{"formula": "α-quartz silica", "case": "Sn_Si–V_O pair, charge +1, spin 1/2, about C1 symmetry, nucleus: Sn with 3 O at 1.93 to 1.95 Å, part of the defect and with the most spin", "xc": "PBEsol on HSE06 geometries", "remark": "this charge is never the stable one; the isotropic part lacks core polarization", "isotropic ¹¹⁹Sn hyperfine coupling a [MHz]": -12338, "axial ¹¹⁹Sn hyperfine coupling b (A∥ = a + 2b) [MHz]": -319}
{"formula": "periodic (100) heterostructure of rutile-structured TiO₂ and ZrO₂", "case": "3 and 3 cation planes in turn, stress-free, space group P2, the ideal rutile cell's axes, single domain at 0 K and fixed strain", "xc": "PBEsol", "remark": "the same calculation in r2SCAN+rVV10 missed its lab check; the cell is polar, so this may be a frozen ferroelectric's response; undoped rutile TiO2 comes out much too soft", "permittivity between fields of ±1 MV/cm (normal to the layers)": 45.0, "polarization induced by 1 MV/cm (normal to the layers) [μC/cm²]": 3.90, "energy density stored at 1 MV/cm (normal to the layers) [J/cm³]": 1.95}